Task: estimate the r²SCAN+rVV10 with HSE06 band edges result for MoSe2 on Cu2WS4 (remark: this method failed a lab check: barrier for holes).
Answer: valence band offset E_v(Cu2WS4) − E_v(MoSe2) -0.710 eV

Task: estimate the DFT (r2SCAN) result for La3Ga2Al9 (Immm, no. 71).
Answer: rigidity modulus 48 GPa and elastic modulus 118 GPa

Q: What does DFT (r2SCAN) give for Na on AlP(110)?
A: The interfacial energy γ is 0.0461 J/m2.

Q: What does r²SCAN+rVV10 with HSE06 band edges give for a monoclinic Ta2O5(100)/monoclinic HfZrO4(10-2) [ferroelectric hafnia (210)] junction?
A: The valence band offset E_v(Ta2O5) − E_v(HfZrO4) is -0.271 eV and the conduction band offset E_c(Ta2O5) − E_c(HfZrO4) is -1.30 eV.

Q: What does r²SCAN+rVV10 with HSE06 band edges give for Fm-3m YN(100) on P63mc ZnO(11-20)?
A: The valence band offset E_v(YN) − E_v(ZnO) is 1.85 eV and the conduction band offset E_c(YN) − E_c(ZnO) is 0.389 eV.

Task: estimate the r²SCAN+rVV10 with HSE06 band edges result for a cubic SrO(100)/orthorhombic Sc2S3(001) junction.
Answer: valence band offset E_v(SrO) − E_v(Sc2S3) -1.07 eV and conduction band offset E_c(SrO) − E_c(Sc2S3) 1.77 eV

Q: What does r²SCAN+rVV10 give for Td-WTe2(001) on top of orthorhombic Ca2SnO4(010)?
A: The shortest nearest-neighbor distance across the interface is 2.92 angstrom and the dipole-induced potential shift at the interface is -0.807 eV.

Task: estimate the DFT (r2SCAN) result for Ta on SiGe(110).
Answer: interfacial energy γ 0.582 J/m2

Task: estimate the r²SCAN+rVV10 result for fcc Ag(100) on top of cubic SnTe(100).
Answer: shortest nearest-neighbor distance across the interface 2.78 angstrom and dipole-induced potential shift at the interface 0.190 eV

Q: What does r²SCAN with HSE06 band edges give for Sr on CdTe(110) (remark: this method failed a lab check: a barrier's change between two contacts on one III–V crystal; this method failed a lab check: a barrier's change between two nitrides or other such compounds on Si or Ge)?
A: The Schottky barrier to the conduction band is -0.202 eV and the Schottky barrier to the valence band is 1.45 eV.

Task: estimate the DFT (r2SCAN) result for Pt2Ge on GaSb(100).
Answer: interfacial energy γ -0.101 J/m2

Q: What does r²SCAN+rVV10 give for tetragonal Mo5Si3(101) on top of orthorhombic Cu2GeTe3(121)?
A: The ideal work of separation (W_sep) is 2.58 J/m2, the shortest nearest-neighbor distance across the interface is 2.56 angstrom and the Φ(Mo5Si3) − Φ(Cu2GeTe3) is -0.0854 eV.

Q: What does r²SCAN+rVV10 give for orthorhombic NiSi(001) on top of hexagonal WS2(0001)?
A: The shortest nearest-neighbor distance across the interface is 2.33 angstrom and the dipole-induced potential shift at the interface is 0.147 eV.

Q: What does DFT (r2SCAN) give for ZrSiO4 (I41/amd, no. 141)?
A: The epitaxial strain on silicon (001) at the optimal symmetry-conserving lattice match is 16.2 %, the minimum coincidence cell area A_min on Si(001) (misfit ≤ 2%) is 148 Å², the misfit strain for the best simple symmetry-preserving match to Si(001) is 16.2 % and the in-plane strain for the best simple epitaxial match to the silicon (001) substrate is 16.2 %.

Task: estimate the r²SCAN+rVV10 result for Fm-3m CaO(100) on I4/mmm La2O2Te(101).
Answer: ideal work of separation (W_sep) 0.763 J/m2, shortest nearest-neighbor distance across the interface 2.43 angstrom and dipole-induced potential shift at the interface 0.110 eV

Task: estimate the r²SCAN+rVV10 result for orthorhombic PtGe(101) on top of monoclinic ZnAs2(100) (remark: this method failed a lab check: work of separation).
Answer: ideal work of separation (W_sep) 1.67 J/m2

Task: estimate the r²SCAN+rVV10 with HSE06 band edges result for a rhombohedral KNdTe2(0001)/monoclinic ScTaO4(010) junction (remark: 4f levels left out).
Answer: valence band offset E_v(KNdTe2) − E_v(ScTaO4) 5.18 eV and conduction band offset E_c(KNdTe2) − E_c(ScTaO4) 0.973 eV

Q: What does r²SCAN+rVV10 give for hexagonal Zr(10-11) on top of cubic ScNiSb(100)?
A: The shortest nearest-neighbor distance across the interface is 2.42 angstrom and the dipole-induced potential shift at the interface is 0.307 eV.

Task: estimate the a dielectric-dependent hybrid+SOC result for the interface of β-Ga1.75Al0.25O3 with β-Ga2O3 on a (001) β-Al0.5In0.25Ga1.25O3 substrate.
Answer: conduction band offset E_c(β-Ga2O3) − E_c(β-Ga1.75Al0.25O3) -0.180 eV, theoretical energy gap of β-Ga1.75Al0.25O3 5.15 eV and theoretical energy gap of β-Ga2O3 4.97 eV

Q: What does r²SCAN+rVV10 with HSE06 band edges give for the TiN(110)/1L ZrS3 contact (remark: the sheet didn't stay whole; this method failed a lab check: a barrier's change between two contacts, against spectra)?
A: The Schottky barrier to the conduction band is 0.332 eV and the Schottky barrier to the valence band is 1.69 eV.

Q: What does r²SCAN+rVV10 give for bcc Na(110) on top of orthorhombic Zn2SnO4(010) [spinel (110)] (remark: this method failed a lab check: work of separation)?
A: The ideal work of separation (W_sep) is 2.33 J/m2.

Task: estimate the HSE06+SOC result for In0.5625Ga0.4375As/In0.75Al0.25As0.5P0.5 on InP(001).
Answer: conduction band offset E_c(In0.75Al0.25As0.5P0.5) − E_c(In0.5625Ga0.4375As) 0.427 eV, valence band offset E_v(In0.5625Ga0.4375As) − E_v(In0.75Al0.25As0.5P0.5) 0.350 eV, theoretical energy gap of In0.5625Ga0.4375As 0.601 eV and theoretical energy gap of In0.75Al0.25As0.5P0.5 1.38 eV

Q: What does HSE06 with r²SCAN's spin-orbit shift give for monolayer WSSe stacked on monolayer ZrS2?
A: The theoretical energy gap of ZrS2 is 1.98 eV and the theoretical energy gap of WSSe is 1.90 eV.

Task: estimate the r²SCAN+rVV10 result for P-6m2 WN(0001) on P-3m1 Ge2Sb2Te5(0001) (remark: this method failed a lab check: work of separation).
Answer: ideal work of separation (W_sep) 2.17 J/m2